Relaxed structures from a DFT study of these cases:
- an N vacancy with added 2 H near the interface of Si2N2O on Si(001)
- an N vacancy near the interface of Si2N2O on Si(001)

They can include metastable forms and reference structures, such as a clean host or a free molecule. Learned potentials proposed many of the starting structures, and made any amorphous part.

A periodic cell (H10N49O25Si161, charge +2, net moment 1 μB), relaxed in HSE06:
245
Lattice="11.5491 0 0 0 11.5491 0 -0.0578 0.2343 28.0609" pbc="T T T"
O 7.389 7.51 0.106
N 11.315 0.235 0.187
N 3.504 3.357 0.384
Si 9.502 3.893 0.725
Si 6.531 11.477 0.67
Si 1.379 0.344 0.907
Si 5.112 3.7 0.944
Si 5.928 7.629 0.888
Si 1.372 7.773 0.919
Si 9.694 0.09 1.007
Si 10.484 7.799 1.008
Si 2.075 4.028 1.171
Si 1.892 9.812 2.046
Si 5.804 1.797 2.112
Si 9.628 5.855 2.086
Si 5.962 9.645 2.108
Si 5.605 5.706 2.2
Si 9.519 2.054 2.263
Si 9.754 9.664 2.265
Si 1.664 2.086 2.43
Si 1.922 5.99 2.379
Si 3.891 9.75 3.38
Si 3.8 1.905 3.492
Si 7.654 5.799 3.46
Si 7.614 1.975 3.599
Si 11.472 5.768 3.607
Si 7.783 9.608 3.579
Si 0.089 9.741 3.624
Si 3.832 5.923 3.694
Si 11.349 2.037 3.757
Si 3.824 3.872 4.869
Si 7.662 3.922 4.906
Si 7.674 7.691 4.917
Si 11.522 7.757 4.922
Si 3.856 7.889 4.916
Si 3.816 11.58 4.889
Si 7.69 11.567 4.917
Si 11.502 0.064 5.019
Si 11.464 3.942 5.062
Si 1.914 0.055 6.3
Si 1.919 3.883 6.276
Si 5.73 3.921 6.25
Si 9.592 7.736 6.302
Si 1.913 7.77 6.273
Si 5.756 7.787 6.297
Si 5.744 11.589 6.254
Si 9.568 11.577 6.339
Si 9.527 3.923 6.35
Si 5.742 1.987 7.6
Si 1.92 5.816 7.618
Si 5.713 5.827 7.632
Si 1.906 1.98 7.652
Si 9.566 1.974 7.667
Si 9.562 5.832 7.701
Si 1.883 9.68 7.658
Si 5.745 9.703 7.663
Si 9.559 9.657 7.688
Si 3.832 2.001 8.988
Si 7.633 1.97 9.002
Si 11.512 1.979 8.995
Si -0.011 5.787 8.989
Si 3.807 5.803 9.015
Si 7.614 5.821 9.031
Si 3.812 9.692 9.021
Si 11.512 9.667 9.021
Si 7.637 9.692 9.053
Si -0.022 7.707 10.335
Si 3.806 7.735 10.339
Si 3.818 0.104 10.361
Si 3.797 3.883 10.404
Si 7.628 3.869 10.381
Si 11.519 3.878 10.393
Si 7.603 7.748 10.375
Si 7.628 11.633 10.403
Si 11.508 11.617 10.358
Si 9.576 7.691 11.643
Si 1.891 0.138 11.71
Si 9.565 3.856 11.729
Si 1.9 7.729 11.7
Si 5.681 7.728 11.744
Si 9.583 11.613 11.713
Si 5.716 3.848 11.77
Si 1.877 3.876 11.8
Si 5.699 11.646 11.778
Si 9.565 9.619 12.949
Si 1.888 9.72 12.947
Si 9.54 5.801 13.042
Si 9.601 1.949 13.137
Si 1.907 5.836 13.114
Si 5.744 5.777 13.088
Si 5.621 9.682 13.054
Si 1.862 1.97 13.237
Si 5.694 1.983 13.242
Si 7.617 9.553 14.238
Si 11.516 9.754 14.234
Si 11.463 5.89 14.369
Si 3.678 9.723 14.435
Si 7.701 1.925 14.523
Si 3.86 5.759 14.476
Si 7.653 5.76 14.465
Si 11.46 2.001 14.617
Si 3.762 1.955 14.686
Si 11.474 7.907 15.596
Si 7.566 11.378 15.643
Si 3.786 7.749 15.697
Si 7.568 7.739 15.734
Si 11.341 11.462 15.818
Si 7.816 3.876 15.896
Si -0.009 4.085 15.852
Si 3.821 3.946 16.04
Si 3.687 11.504 16.036
Si 1.811 7.478 16.851
Si 9.544 8.207 16.867
Si 5.752 10.678 16.954
Si 5.63 8.168 17.069
Si 9.332 11.133 17.139
Si 5.895 3.623 17.204
Si 9.738 4.398 17.32
Si 1.834 4.471 17.296
Si 1.589 11.394 17.316
N 1.7 6.097 17.968
N 9.181 9.588 18.026
O 9.362 0.976 18.073
O 1.617 9.955 18.188
N 6.084 2.152 18.269
H 10.022 3.369 18.346
H 0.005 1.046 18.431
Si 9.805 6.59 18.428
N 1.018 0.997 18.518
O 5.316 7.279 18.473
N 6.287 4.657 18.61
O 1.629 3.607 18.668
Si 6.14 0.469 18.78
N 8.358 7.171 19.169
Si 5.526 5.955 19.408
Si 8.848 1.48 19.518
Si 1.589 2.242 19.513
Si 6.612 3.236 19.501
N 11.137 7.142 19.537
H 3.124 7.991 19.504
Si 8.441 8.873 19.465
Si 1.143 6.474 19.551
Si 1.392 9.606 19.752
N 4.919 11.169 19.8
N 7.505 0.489 19.913
N 3.263 1.956 19.919
N 8.202 3.023 20.009
N 4.093 5.157 19.967
H 8.004 6.694 19.99
O 6.965 9.388 19.984
N 2.336 8.017 20.165
Si 3.575 0.369 20.419
O 10.115 1.245 20.508
Si 4.037 3.422 20.557
Si 11.064 8.485 20.65
N 2.258 10.812 20.62
O 5.602 3.053 20.783
N 1.344 5.433 20.839
O 6.298 6.418 20.822
Si 5.704 9.976 20.842
N 9.463 8.952 20.869
N 0.75 2.586 21.022
Si 3.023 5.5 21.247
N 4.856 8.583 21.459
Si 7.561 0.359 21.63
Si 10.797 2.156 21.676
Si 8.377 3.286 21.721
N 3.037 3.887 21.822
Si 1.322 3.985 21.821
O 9.976 3.567 21.855
Si 3.233 8.185 21.857
H 7.564 4.416 22.146
Si 6.03 7.402 22.109
N 6.132 11.113 22.096
O 3.677 0.281 22.237
O 0.133 8.225 22.152
Si 2.332 10.814 22.306
N 8.803 11.02 22.34
Si 8.835 9.335 22.428
N 8.042 1.786 22.539
N 3.128 6.631 22.504
N 7.334 8.435 22.655
N 2.718 9.349 22.997
O 1.095 11.447 23.018
Si 5.152 0.377 23.185
N 10.762 1.478 23.274
N 5.151 2.066 23.368
H 6.034 2.559 23.381
Si 9.154 0.741 23.462
N 0.839 4.312 23.462
N 5.447 6.404 23.477
H 7.063 8.644 23.617
Si 11.181 8.088 23.719
O 7.977 6.048 23.878
N 10.57 6.532 23.935
N 9.837 9.164 23.873
Si 0.812 1.173 23.985
N 2.231 2.158 23.974
Si 3.834 6.008 24.005
Si 3.898 2.649 24.344
N 3.527 4.351 24.405
Si 11.347 5.139 24.458
Si 6.569 5.949 24.646
Si 1.924 3.731 24.691
Si 2.263 9.379 24.69
Si 9.246 5.962 24.831
N 0.966 8.224 24.808
N 5.154 11.396 24.774
N 8.505 11.55 24.909
N 9.912 4.379 25.023
H 1.845 10.714 25.009
H 5.045 10.435 25.069
O 6.555 4.447 25.232
Si 9.25 10.036 25.26
N 3.253 6.8 25.414
O 0.601 0.762 25.524
O 3.53 9.287 25.748
O 6.478 7.096 25.794
N 0.702 5.561 25.891
Si 1.559 6.999 25.885
N 4.14 2.133 25.999
O 8.129 9.159 26.047
Si 5.383 0.982 26.077
N 6.851 1.926 26.121
N 9.785 1.736 26.294
N 1.66 3.287 26.338
O 8.952 6.682 26.25
O 10.447 10.508 26.252
Si 8.252 0.968 26.386
Si 9.77 3.434 26.441
Si 10.975 0.494 26.575
Si 6.878 3.594 26.608
Si 7.741 7.703 26.619
Si 3.592 7.94 26.681
Si 2.943 2.47 27.18
Si 0.802 4.438 27.283
N 8.377 3.861 27.355
N 2.019 7.695 27.391
O 5.462 11.62 27.422
O 5.792 4.199 27.591
N 10.793 3.974 27.689
O 4.755 8 27.747
H 10.025 8.188 27.657
O 2.397 1.047 27.797
N 8.14 0.285 28.008

A periodic cell (H10N49O25Si161, charge +1), relaxed in HSE06:
245
Lattice="11.5491 0 0 0 11.5491 0 -0.0578 0.2343 28.0609" pbc="T T T"
O 7.363 7.462 0.102
N 11.336 0.212 0.162
N 3.516 3.318 0.37
Si 9.502 3.892 0.726
Si 6.553 11.481 0.677
Si 1.385 0.32 0.904
Si 5.114 3.688 0.933
Si 5.9 7.629 0.864
Si 1.366 7.764 0.914
Si 9.715 0.097 0.986
Si 10.479 7.813 1.014
Si 2.093 4.011 1.149
Si 5.826 1.808 2.121
Si 9.628 5.868 2.081
Si 5.972 9.649 2.102
Si 1.898 9.809 2.052
Si 5.59 5.713 2.187
Si 9.536 2.06 2.26
Si 9.767 9.688 2.268
Si 1.676 2.082 2.419
Si 1.928 5.981 2.365
Si 7.65 5.835 3.446
Si 3.906 9.784 3.38
Si 3.814 1.934 3.49
Si 7.634 2.01 3.602
Si 11.478 5.795 3.598
Si 7.791 9.646 3.58
Si 0.099 9.774 3.631
Si 3.832 5.951 3.688
Si 11.367 2.067 3.753
Si 3.836 0.073 4.897
Si 7.704 0.062 4.925
Si 3.837 3.908 4.867
Si 7.677 3.968 4.9
Si 7.688 7.729 4.911
Si -0.011 7.79 4.914
Si 3.869 7.926 4.907
Si 11.516 0.107 5.028
Si 11.483 3.977 5.055
Si 5.746 3.983 6.249
Si 1.932 0.117 6.307
Si 5.764 0.109 6.271
Si 1.936 3.939 6.273
Si 9.547 3.985 6.34
Si 1.929 7.827 6.265
Si 5.77 7.845 6.29
Si 9.611 7.793 6.291
Si 9.581 0.095 6.353
Si 5.767 2.07 7.621
Si 1.945 5.879 7.608
Si 5.734 5.896 7.63
Si 1.928 2.051 7.661
Si 9.582 2.058 7.679
Si 9.596 5.897 7.687
Si 1.901 9.74 7.654
Si 9.579 9.715 7.687
Si 5.764 9.763 7.661
Si -0.015 2.072 9.005
Si 3.852 2.095 9.005
Si 7.66 2.101 9.034
Si 0.019 5.869 8.98
Si 3.825 5.886 9.012
Si 7.653 5.915 9.01
Si -0.016 9.743 9.019
Si 3.831 9.768 9.015
Si 7.658 9.769 9.051
Si 0.011 7.784 10.334
Si 3.823 7.819 10.34
Si -0.013 0.153 10.35
Si 3.843 0.184 10.352
Si 7.663 0.182 10.376
Si 0 3.983 10.404
Si 3.817 3.99 10.424
Si 7.662 4.028 10.425
Si 7.642 7.821 10.374
Si 9.618 7.795 11.647
Si 1.919 0.237 11.703
Si 5.744 0.206 11.742
Si 9.607 0.17 11.694
Si 1.922 7.839 11.713
Si 5.712 7.799 11.723
Si 1.896 4.003 11.827
Si 5.729 4.026 11.804
Si 9.619 4.026 11.771
Si 9.627 9.731 12.937
Si 1.919 9.832 12.96
Si 5.725 9.764 12.972
Si 9.62 2.07 13.095
Si 9.61 5.976 13.136
Si 1.893 2.079 13.224
Si 5.749 2.113 13.178
Si 5.687 5.941 13.2
Si 1.916 5.973 13.162
Si 7.684 9.598 14.212
Si 3.813 9.84 14.317
Si -0.004 9.941 14.265
Si 7.728 1.997 14.482
Si 7.663 5.857 14.486
Si -0.005 6.156 14.51
Si 3.845 2.125 14.602
Si 11.459 2.143 14.566
Si 3.77 5.965 14.651
Si 7.662 11.435 15.58
Si 11.496 4.207 15.787
Si 7.632 7.814 15.767
Si 3.74 8.061 15.835
Si 0.084 8.234 15.805
Si 3.889 11.644 15.814
Si 11.396 11.676 15.849
Si 7.749 3.927 15.867
Si 3.781 4.021 16.091
Si 9.614 8.339 16.939
Si 5.856 10.744 16.885
Si 1.864 11.403 17.003
Si 5.672 8.217 17.105
Si 1.935 9.03 17.137
Si 5.864 3.656 17.243
Si 9.669 4.413 17.237
Si 9.367 11.204 17.152
Si 1.708 4.345 17.311
H 2.074 6.624 17.625
O 9.272 1.067 18.011
N 1.61 5.883 18.14
N 9.112 9.672 18.062
N 6.074 2.185 18.275
H 9.982 3.428 18.286
Si 9.684 6.557 18.35
O 5.307 7.231 18.431
O 1.329 3.253 18.469
N 1.919 0.556 18.602
N 6.299 4.673 18.636
Si 6.143 0.486 18.741
N 8.254 7.201 19.045
Si 5.462 5.933 19.432
Si 8.832 1.452 19.506
Si 1.695 2.06 19.47
Si 6.641 3.243 19.516
Si 8.321 8.891 19.459
Si 1.747 9.2 19.531
N 4.858 11.14 19.602
Si 3.295 0.215 19.677
Si 1.179 6.328 19.736
H 7.801 6.707 19.807
N 10.944 6.745 19.823
O 0.12 9.334 19.755
N 7.486 0.465 19.884
O 6.839 9.368 19.945
N 3.351 1.937 19.975
N 8.241 3.008 19.99
N 4.09 5.051 20.026
N 2.143 7.702 20.325
O 10.109 1.127 20.447
H 10.626 6.04 20.497
N 2.502 10.431 20.52
Si 4.115 3.3 20.664
Si 10.863 8.339 20.732
O 5.709 3.049 20.845
O 6.271 6.418 20.819
Si 5.521 9.961 20.761
N 1.326 5.161 20.896
N 9.268 8.777 20.921
N 0.821 2.357 21
Si 3.01 5.354 21.307
N 4.741 8.52 21.428
Si 7.49 0.294 21.6
Si 10.831 1.994 21.615
Si 8.433 3.217 21.71
O 10.052 3.438 21.793
Si 3.101 8.024 21.806
Si 1.383 3.734 21.878
N 3.096 3.757 21.915
N 6.033 11.079 21.996
Si 5.922 7.386 22.111
H 7.706 4.391 22.17
O -0.005 8.169 22.178
Si 2.403 10.662 22.206
N 8.713 10.931 22.336
N 8.044 1.719 22.498
N 3.078 6.492 22.545
Si 8.697 9.252 22.48
O 3.607 11.625 22.601
N 7.193 8.411 22.726
O 1.085 11.362 22.781
N 2.579 9.165 22.952
Si 5.092 0.256 23.203
N 10.753 1.341 23.22
Si 9.136 0.66 23.421
N 5.146 1.963 23.373
H 6.038 2.436 23.407
N 0.807 4.16 23.483
N 5.398 6.338 23.482
H 6.838 8.712 23.634
Si 11.111 8.029 23.758
Si 0.828 0.997 23.875
O 7.967 6.019 23.874
N 10.555 6.446 23.924
N 9.748 9.084 23.908
N 2.207 2.053 23.967
Si 3.793 5.912 24.031
Si 3.879 2.551 24.313
Si 11.337 5.051 24.446
N 3.491 4.255 24.462
Si 6.55 5.922 24.627
Si 2.209 9.298 24.617
Si 1.894 3.6 24.714
Si 9.229 5.904 24.833
N 0.892 8.168 24.843
N 5.345 11.31 24.808
H 1.809 10.649 24.873
N 8.518 11.521 24.909
N 9.888 4.321 25.031
H 5.16 10.37 25.13
O 6.566 4.425 25.235
Si 9.212 9.996 25.283
O 0.573 0.627 25.434
N 3.222 6.743 25.43
O 3.461 9.252 25.711
O 6.458 7.064 25.784
N 0.692 5.489 25.884
Si 1.526 6.944 25.891
N 4.134 2.042 25.982
Si 5.419 0.932 26.065
N 6.868 1.912 26.128
O 8.084 9.146 26.091
O 8.942 6.66 26.241
N 9.806 1.7 26.302
O 10.411 10.452 26.285
Si 8.266 0.948 26.373
N 1.632 3.182 26.367
Si 10.985 0.437 26.539
Si 9.772 3.393 26.457
Si 6.885 3.575 26.606
Si 7.717 7.668 26.611
Si 3.556 7.922 26.659
Si 2.96 2.403 27.173
Si 0.804 4.38 27.275
N 8.38 3.835 27.371
N 1.993 7.66 27.395
O 5.472 11.626 27.455
O 5.8 4.191 27.589
N 10.793 3.95 27.704
O 4.727 8.021 27.727
H 10.005 8.196 27.668
O 2.43 0.986 27.817
N 8.155 0.28 28.01

A periodic cell (H10N49O25Si161, net moment 1 μB), relaxed in HSE06:
245
Lattice="11.5491 0 0 0 11.5491 0 -0.0578 0.2343 28.0609" pbc="T T T"
O 7.363 7.506 0.093
N 11.326 0.229 0.176
N 3.514 3.32 0.38
Si 9.512 3.918 0.734
Si 6.554 11.503 0.693
Si 1.379 0.329 0.9
Si 5.108 3.694 0.946
Si 5.903 7.634 0.865
Si 1.361 7.759 0.912
Si 9.705 0.103 0.986
Si 10.476 7.807 1.011
Si 2.089 4.014 1.152
Si 1.889 9.803 2.039
Si 5.825 1.812 2.134
Si 9.625 5.87 2.096
Si 5.964 9.65 2.097
Si 5.592 5.714 2.193
Si 9.531 2.064 2.256
Si 9.755 9.68 2.256
Si 1.672 2.081 2.419
Si 1.922 5.977 2.369
Si 3.892 9.758 3.367
Si 3.806 1.914 3.488
Si 7.644 5.813 3.454
Si 7.635 1.994 3.606
Si 11.475 5.773 3.603
Si 7.783 9.618 3.57
Si 0.089 9.747 3.616
Si 11.359 2.042 3.748
Si 3.826 5.932 3.689
Si 3.826 3.881 4.863
Si 7.668 3.941 4.905
Si 7.675 7.705 4.911
Si 11.526 7.766 4.911
Si 3.855 7.902 4.905
Si 3.816 11.587 4.878
Si 7.693 11.578 4.91
Si 11.503 0.072 5.012
Si 11.469 3.946 5.054
Si 5.743 0.052 6.242
Si 5.732 3.936 6.245
Si 1.916 0.067 6.29
Si 1.922 3.894 6.267
Si 9.534 3.937 6.342
Si 1.914 7.786 6.262
Si 5.753 7.804 6.285
Si 9.597 7.75 6.288
Si 9.569 11.59 6.332
Si 1.907 1.992 7.642
Si 5.738 1.998 7.589
Si 1.926 5.83 7.601
Si 5.714 5.848 7.621
Si 1.882 9.694 7.648
Si 9.562 1.99 7.661
Si 9.575 5.848 7.682
Si 5.742 9.718 7.651
Si 9.561 9.669 7.678
Si 3.83 2.014 8.979
Si 7.625 1.99 8.992
Si 11.513 1.994 8.983
Si -0.002 5.802 8.971
Si 3.805 5.82 9.002
Si 7.628 5.85 9.002
Si 3.811 9.709 9.009
Si 7.635 9.71 9.037
Si 11.513 9.684 9.012
Si 11.509 0.086 10.35
Si -0.015 7.718 10.317
Si 3.803 7.753 10.326
Si 3.815 0.118 10.352
Si 7.629 0.1 10.388
Si 3.793 3.9 10.391
Si 7.619 3.907 10.351
Si 11.521 3.896 10.375
Si 7.614 7.767 10.357
Si 9.589 7.725 11.626
Si 1.891 0.157 11.706
Si 5.716 3.898 11.749
Si 9.554 3.878 11.687
Si 5.688 7.731 11.713
Si 1.896 7.75 11.691
Si 9.581 11.634 11.699
Si 5.702 0.115 11.76
Si 1.874 3.886 11.79
Si 9.61 9.65 12.95
Si 1.885 9.738 12.944
Si 9.501 5.819 12.993
Si 5.652 9.677 13.008
Si 9.6 1.983 13.101
Si 5.697 5.812 13.106
Si 1.893 5.852 13.098
Si 1.864 1.988 13.238
Si 5.719 2.027 13.19
Si 7.644 9.542 14.199
Si 11.416 5.907 14.297
Si -0.003 9.809 14.288
Si 7.631 5.772 14.445
Si 3.718 9.698 14.373
Si 7.708 1.946 14.492
Si 3.808 5.795 14.522
Si 3.81 2.004 14.63
Si 11.439 2.027 14.601
Si 11.418 7.892 15.549
Si 7.647 11.378 15.575
Si 7.544 7.745 15.717
Si 11.487 4.125 15.791
Si 3.69 7.798 15.759
Si 7.784 3.89 15.879
Si 3.831 11.515 15.866
Si 11.402 11.54 15.897
Si 3.783 3.951 16.065
Si 9.51 8.201 16.878
Si 5.84 10.696 16.89
Si 1.673 7.471 16.957
Si 5.601 8.174 17.06
Si 9.358 11.129 17.149
Si 1.837 11.531 17.103
Si 5.875 3.654 17.224
Si 1.737 4.444 17.288
Si 9.701 4.423 17.288
H 1.357 8.51 17.942
O 9.288 0.993 18.017
N 1.615 6.044 17.999
N 9.102 9.591 18.01
H 10.014 3.346 18.247
N 6.081 2.19 18.265
O 5.324 7.262 18.434
O 1.407 3.389 18.491
Si 9.778 6.588 18.454
H 2.444 9.838 18.456
N 6.298 4.684 18.612
Si 6.159 0.496 18.728
N 1.924 0.677 18.683
N 8.288 7.174 19.112
Si 5.505 5.97 19.421
Si 8.856 1.464 19.495
Si 1.726 2.196 19.508
Si 6.646 3.262 19.501
Si 8.331 8.875 19.462
Si 1.142 6.511 19.644
N 11.057 7.038 19.613
N 4.868 11.206 19.603
Si 3.33 0.342 19.75
Si 1.825 9.487 19.753
N 7.496 0.493 19.883
H 7.927 6.702 19.934
O 6.849 9.405 19.945
O 0.212 9.62 19.897
N 3.383 2.051 20.018
N 8.248 3.025 19.962
N 4.117 5.131 20.006
N 2.185 7.879 20.32
O 10.134 1.195 20.453
Si 4.136 3.422 20.685
Si 10.923 8.424 20.657
N 2.591 10.671 20.742
O 5.728 3.128 20.849
N 1.358 5.31 20.799
O 6.278 6.467 20.822
Si 5.534 10.02 20.762
N 9.316 8.874 20.889
N 0.82 2.493 21.002
Si 3.013 5.483 21.251
N 4.762 8.597 21.453
Si 7.488 0.356 21.598
Si 10.841 2.087 21.615
Si 8.431 3.275 21.678
O 10.039 3.511 21.794
Si 1.365 3.911 21.823
Si 3.115 8.125 21.827
N 3.081 3.893 21.901
N 6.017 11.158 22.001
H 7.689 4.448 22.118
Si 5.941 7.449 22.101
O 0.003 8.22 22.152
N 8.707 10.998 22.341
Si 8.735 9.314 22.443
Si 2.457 10.787 22.4
N 8.042 1.784 22.49
N 3.087 6.58 22.529
N 7.232 8.461 22.703
O 1.086 11.431 22.898
N 2.604 9.231 23.021
O 3.625 11.693 22.961
N 10.753 1.435 23.227
Si 5.179 0.322 23.288
Si 9.141 0.732 23.41
N 5.182 2.036 23.413
H 6.044 2.561 23.419
N 0.822 4.282 23.454
N 5.407 6.4 23.474
H 6.893 8.756 23.618
Si 11.121 8.083 23.718
Si 0.814 1.112 23.912
O 7.961 6.06 23.871
N 10.545 6.511 23.936
N 9.768 9.151 23.887
N 2.192 2.16 23.973
Si 3.8 5.978 24.002
Si 3.869 2.604 24.313
Si 11.327 5.115 24.432
N 3.514 4.324 24.464
Si 6.546 5.984 24.626
Si 1.901 3.711 24.7
Si 2.2 9.338 24.674
Si 9.224 5.958 24.828
N 0.88 8.201 24.847
N 5.518 11.359 24.872
N 8.549 11.591 24.91
N 9.888 4.373 25.033
H 1.755 10.668 24.968
H 5.283 10.426 25.178
O 6.565 4.497 25.263
Si 9.233 10.054 25.261
N 3.22 6.802 25.41
O 0.576 0.735 25.471
O 6.457 7.143 25.77
O 3.455 9.308 25.773
N 0.704 5.515 25.871
Si 1.524 6.978 25.875
N 4.126 2.065 25.977
Si 5.441 0.995 26.099
O 8.111 9.202 26.086
N 6.88 1.977 26.165
O 8.929 6.701 26.242
N 9.802 1.757 26.341
O 10.429 10.503 26.276
Si 8.27 0.994 26.378
N 1.649 3.241 26.357
Si 9.774 3.452 26.46
Si 10.981 0.49 26.551
Si 6.894 3.64 26.624
Si 7.721 7.729 26.601
Si 3.551 7.946 26.666
Si 2.949 2.425 27.162
Si 0.813 4.418 27.272
N 8.388 3.903 27.383
N 1.987 7.662 27.397
O 5.446 11.7 27.498
O 5.799 4.227 27.612
N 10.801 3.998 27.709
O 4.715 8.005 27.746
H 10.015 8.178 27.661
O 2.406 1.011 27.805
N 8.148 0.296 28.01

A periodic cell (H10N49O25Si161, charge -1), relaxed in HSE06:
245
Lattice="11.5491 0 0 0 11.5491 0 -0.0578 0.2343 28.0609" pbc="T T T"
O 7.373 7.504 0.093
N 11.325 0.221 0.164
N 3.511 3.322 0.374
Si 9.508 3.907 0.721
Si 6.553 11.494 0.68
Si 1.374 0.329 0.895
Si 5.107 3.689 0.939
Si 5.91 7.63 0.86
Si 1.363 7.76 0.904
Si 9.705 0.099 0.977
Si 10.476 7.809 1.012
Si 2.084 4.016 1.141
Si 1.886 9.806 2.038
Si 5.819 1.807 2.127
Si 9.623 5.866 2.087
Si 5.963 9.649 2.094
Si 5.593 5.712 2.188
Si 9.527 2.061 2.251
Si 9.755 9.683 2.258
Si 1.666 2.085 2.413
Si 1.919 5.977 2.365
Si 3.89 9.766 3.368
Si 3.8 1.92 3.487
Si 7.644 5.817 3.452
Si 7.629 1.998 3.601
Si 11.47 5.78 3.601
Si 7.78 9.627 3.571
Si 0.087 9.756 3.62
Si 11.355 2.05 3.747
Si 3.825 5.937 3.685
Si 3.813 0.049 4.883
Si 3.822 3.889 4.865
Si 7.663 3.946 4.905
Si 7.671 7.713 4.91
Si 11.52 7.774 4.913
Si 3.85 7.909 4.903
Si 7.688 11.588 4.915
Si 11.499 0.084 5.016
Si 11.463 3.955 5.055
Si 5.727 3.95 6.249
Si 1.911 0.083 6.297
Si 5.739 0.071 6.252
Si 9.563 0.057 6.34
Si 1.916 3.908 6.271
Si 9.527 3.949 6.347
Si 1.909 7.8 6.264
Si 5.748 7.819 6.286
Si 9.59 7.763 6.292
Si 5.736 2.019 7.605
Si 1.918 5.846 7.606
Si 5.707 5.866 7.624
Si 1.901 2.01 7.652
Si 9.555 2.007 7.673
Si 9.564 5.863 7.688
Si 1.876 9.709 7.653
Si 5.736 9.734 7.657
Si 9.554 9.684 7.686
Si 3.824 2.039 8.994
Si 7.622 2.018 9.017
Si 11.506 2.017 8.997
Si -0.012 5.826 8.977
Si 3.798 5.844 9.008
Si 7.617 5.872 9.012
Si 3.804 9.729 9.017
Si 7.627 9.73 9.047
Si 11.507 9.702 9.019
Si 11.526 7.74 10.33
Si 3.793 7.776 10.337
Si 3.807 0.139 10.363
Si 7.62 0.118 10.404
Si 11.501 0.106 10.359
Si 3.784 3.932 10.404
Si 7.608 3.943 10.379
Si 11.511 3.927 10.387
Si 7.607 7.788 10.371
Si 9.582 7.756 11.644
Si 9.576 0.105 11.716
Si 1.881 0.18 11.718
Si 9.551 3.94 11.712
Si 1.887 7.781 11.706
Si 5.679 7.75 11.725
Si 5.69 0.129 11.777
Si 1.863 3.936 11.802
Si 5.697 3.929 11.778
Si 9.525 5.877 13.049
Si 5.637 9.688 13.027
Si 9.61 9.672 12.978
Si 1.871 9.767 12.965
Si 9.571 2.026 13.09
Si 5.678 5.846 13.139
Si 1.884 5.895 13.13
Si 1.848 2.03 13.228
Si 5.694 2.044 13.207
Si 7.633 9.556 14.215
Si -0.011 9.851 14.325
Si 11.441 6.029 14.38
Si 3.705 9.695 14.395
Si 7.69 1.967 14.497
Si 7.625 5.807 14.462
Si 3.781 2.028 14.641
Si 11.408 2.123 14.562
Si 3.789 5.853 14.567
Si 7.605 11.398 15.581
Si 7.546 7.769 15.749
Si -0.018 7.995 15.7
Si 11.479 4.189 15.796
Si 3.607 7.833 15.843
Si 11.346 11.669 15.837
Si 7.771 3.913 15.883
Si 3.777 11.528 15.863
Si 3.767 3.977 16.072
Si 9.533 8.235 16.887
Si 5.797 10.71 16.892
Si 5.574 8.174 17.065
Si 9.335 11.165 17.128
Si 1.742 11.435 17.1
Si 5.863 3.652 17.225
H 1.469 9.962 17.207
Si 9.687 4.449 17.288
Si 1.723 4.466 17.306
Si 1.696 7.699 17.312
O 9.262 1.024 18.005
N 1.601 6.035 18.035
N 9.099 9.629 17.998
H 10.001 3.367 18.239
N 6.075 2.187 18.261
O 5.313 7.246 18.438
O 1.409 3.349 18.469
Si 9.778 6.603 18.465
H 2.988 9.737 18.526
N 6.291 4.676 18.613
Si 6.136 0.492 18.736
N 1.89 0.622 18.655
N 8.284 7.203 19.102
Si 5.475 5.947 19.42
Si 8.348 8.902 19.45
Si 8.837 1.463 19.491
Si 1.72 2.139 19.477
Si 6.633 3.253 19.503
Si 1.936 9.234 19.473
N 4.873 11.197 19.622
Si 3.283 0.235 19.726
Si 1.127 6.444 19.672
N 11.038 6.978 19.655
O 0.317 9.519 19.766
N 7.484 0.488 19.882
H 7.889 6.731 19.908
N 3.363 1.977 20.004
N 8.237 3.022 19.968
N 4.097 5.084 19.998
O 6.863 9.4 19.956
N 2.228 7.741 20.348
O 10.114 1.172 20.444
Si 10.979 8.434 20.608
Si 4.109 3.36 20.665
N 2.562 10.516 20.657
O 5.709 3.09 20.842
N 1.333 5.245 20.829
O 6.268 6.427 20.817
N 9.372 8.918 20.85
Si 5.528 9.997 20.758
N 0.818 2.439 20.991
Si 2.996 5.45 21.248
N 4.774 8.564 21.456
Si 7.481 0.335 21.596
Si 10.838 2.053 21.602
Si 8.431 3.257 21.681
O 10.041 3.479 21.796
Si 1.368 3.849 21.821
Si 3.12 8.085 21.825
N 3.081 3.846 21.898
N 6.027 11.117 22.009
H 7.693 4.428 22.134
Si 5.954 7.423 22.09
O 0.023 8.241 22.13
Si 2.43 10.717 22.297
N 8.706 10.981 22.337
Si 8.764 9.298 22.408
N 8.037 1.766 22.492
N 3.094 6.535 22.543
N 7.273 8.415 22.672
O 3.601 11.662 22.83
O 1.084 11.376 22.87
N 2.623 9.2 23.015
N 10.757 1.397 23.216
Si 5.133 0.28 23.251
Si 9.14 0.711 23.4
N 5.177 1.991 23.407
H 6.049 2.498 23.383
N 0.819 4.228 23.462
N 5.419 6.382 23.481
H 6.959 8.692 23.602
Si 11.144 8.075 23.691
Si 0.823 1.057 23.885
O 7.974 6.046 23.882
N 10.566 6.498 23.918
N 9.781 9.135 23.872
N 2.205 2.106 23.973
Si 3.807 5.946 24.003
Si 3.879 2.579 24.302
Si 11.342 5.097 24.424
N 3.514 4.289 24.461
Si 6.555 5.958 24.626
Si 1.906 3.658 24.685
Si 2.219 9.331 24.654
Si 9.246 5.956 24.823
N 0.893 8.195 24.838
N 5.445 11.33 24.85
N 8.544 11.568 24.903
N 9.897 4.366 25.029
H 1.79 10.663 24.965
Si 9.235 10.031 25.243
H 5.227 10.396 25.166
O 6.565 4.466 25.253
N 3.227 6.766 25.422
O 0.572 0.705 25.454
O 6.469 7.102 25.789
O 3.469 9.28 25.763
N 0.689 5.521 25.879
Si 1.526 6.972 25.868
N 4.131 2.057 25.979
Si 5.43 0.967 26.077
O 8.11 9.181 26.07
N 6.875 1.948 26.154
O 8.955 6.698 26.241
N 9.8 1.741 26.329
O 10.42 10.485 26.273
Si 8.269 0.973 26.364
N 1.644 3.229 26.351
Si 9.775 3.437 26.448
Si 10.979 0.471 26.535
Si 6.891 3.612 26.611
Si 7.733 7.71 26.598
Si 3.557 7.924 26.66
Si 2.951 2.422 27.155
Si 0.809 4.413 27.257
N 8.386 3.882 27.371
N 1.99 7.659 27.394
O 5.452 11.672 27.482
O 5.805 4.207 27.608
N 10.8 3.98 27.704
O 4.718 7.994 27.746
H 10.011 8.193 27.665
O 2.409 1.01 27.808
N 8.149 0.285 28.006
